Pt4AuSe8 (F-43m)
functional: DFT-r2SCAN
colour CIELAB (L*): 72
colour CIELAB (a*): -4
colour CIELAB (b*): -4
colour CIELAB (C*): 5

V$_2$NiAu intermetallic (P4/mmm)
functional: DFT-r2SCAN
states at the Fermi level: 0.95 per eV per atom